1. Sr<sub>2</sub>InBi<sub>5</sub> (space group I4/mmm), started as Fmmm: rMS-RPBEl DOS near E<sub>F</sub> (about ±0.2 eV) 0.555 states/eV per atom, relative energy E<sub>rel</sub> (reference: I4/mmm structure) 0.00 meV atom⁻¹
2. MnIrCoPb (space group F-43m), on the lattice of MnIrCoGe: GGA-PBEsol DOS near E<sub>F</sub> (about ±0.2 eV) 0.323 states/eV per atom, Fermi-surface average of v<sub>F</sub> 5.316 10⁵ m/s, spin polarization near the Fermi level 38.93 %, G<sub>H</sub> 81.24 GPa, Hill-averaged Young's modulus 228.0 GPa, C11 435.1 GPa
3. Mg<sub>3</sub>VNi<sub>4</sub> (space group R-3m), on the lattice of Mg3VRh4: r²SCAN DOS near E<sub>F</sub> (about ±0.2 eV) 0.782 states/eV per atom
4. RuAgCo2Al4 (space group I4/mmm): HSE12s DOS near E<sub>F</sub> (about ±0.2 eV) 0.191 states/eV per atom, G<sub>H</sub> 112.2 GPa, Hill-averaged Young's modulus 279.1 GPa, C11 331.2 GPa, C12 99.97 GPa, C13 126.0 GPa
5. NbTiMoSe6 (space group P3m1), on the lattice of NbTiMoS6: HSE DOS near E<sub>F</sub> (about ±0.2 eV) 0.277 states/eV per atom
6. V<sub>3</sub>Co (space group Pm-3n): HSE DOS near E<sub>F</sub> (about ±0.2 eV) 0.340 states/eV per atom
7. FeCoPd<sub>5</sub> (space group R3m): r²SCAN DOS near E<sub>F</sub> (about ±0.2 eV) 0.816 states/eV per atom, spin polarization near the Fermi level -62.58 %, maximum spin magnetic moment on a single atom 3.247 Bohr magnetons
8. NaCrF6 (space group Fm-3m): r²SCAN (remark: doubtful: the average over energy may be far from the value at the Fermi level itself, and can even change the other way) DOS near E<sub>F</sub> (about ±0.2 eV) 0.958 states/eV per atom
9. Cr<sub>2</sub>PtB<sub>2</sub> (space group Immm), on the lattice of Cr2NiB2: DFT-LDA DOS near E<sub>F</sub> (about ±0.2 eV) 0.657 states/eV per atom
10. Y<sub>2</sub>AuAg<sub>3</sub> (space group P4mm): HSE DOS near E<sub>F</sub> (about ±0.2 eV) 0.267 states/eV per atom
11. ScSbS<sub>2</sub> (space group C2/c): GGA-PBEsol DOS near E<sub>F</sub> (about ±0.2 eV) 0.163 states/eV per atom
12. NbMoF<sub>6</sub> (space group P4/mmm): vdW-DF-cx DOS near E<sub>F</sub> (about ±0.2 eV) 0.687 states/eV per atom, spin polarization near the Fermi level 12.00 %, maximum spin magnetic moment on a single atom 1.982 Bohr magnetons
13. D022 NbAl<sub>3</sub> (space group I4/mmm): HSE DOS near E<sub>F</sub> (about ±0.2 eV) 0.072 states/eV per atom
14. YRh<sub>2</sub>GaSn (space group P4/nmm): AM05 DOS near E<sub>F</sub> (about ±0.2 eV) 0.706 states/eV per atom
15. Pt5Cu (space group Cmmm): HLE17 DOS near E<sub>F</sub> (about ±0.2 eV) 1.013 states/eV per atom
16. Mg<sub>5</sub>RhZn (space group P4/mmm): TM DOS near E<sub>F</sub> (about ±0.2 eV) 0.425 states/eV per atom
17. YNi<sub>2</sub>Zn (space group Pmma): OFR2 DOS near E<sub>F</sub> (about ±0.2 eV) 0.704 states/eV per atom
18. Mn<sub>2</sub>Co<sub>4</sub>GeSb (space group P4/mmm): r²SCAN-L DOS near E<sub>F</sub> (about ±0.2 eV) 0.242 states/eV per atom, spin polarization near the Fermi level 99.79 %, maximum spin magnetic moment on a single atom 3.448 Bohr magnetons
19. CuAl<sub>2</sub>Se<sub>4</sub> (space group R-3m): r²SCAN+D3(BJ) (remark: doubtful) DOS near E<sub>F</sub> (about ±0.2 eV) 0.336 states/eV per atom
20. TiRuNi<sub>3</sub>Al<sub>3</sub> (space group Amm2), +0.8% uniaxial strain along [100]: GGA-PBEsol DOS near E<sub>F</sub> (about ±0.2 eV) 0.616 states/eV per atom, strain-induced change in total energy 0.475 meV atom⁻¹, uniaxial stress (tension positive) 1.929 GPa
21. Ge<sub>6</sub>SiC (space group P3m1), -1.2% biaxial strain in the (0001) plane: TPSS DOS near E<sub>F</sub> (about ±0.2 eV) 0.088 states/eV per atom
22. CaCu<sub>3</sub>O<sub>4</sub> (space group Cmmm), -0.5% uniaxial strain along [010]: WC DOS near E<sub>F</sub> (about ±0.2 eV) 0.374 states/eV per atom, maximum spin magnetic moment on a single atom 0.000 Bohr magnetons
23. TiNb<sub>2</sub> (space group Cmcm), +2% biaxial strain in the (100) plane: r²SCAN+SOC DOS near E<sub>F</sub> (about ±0.2 eV) 1.484 states/eV per atom
24. HfZr3Ni2Ge2Si2 (space group Cm): GGA-PBEsol (remark: doubtful: the average over energy may be far from the value at the Fermi level itself, and can even change the other way) DOS near E<sub>F</sub> (about ±0.2 eV) 0.574 states/eV per atom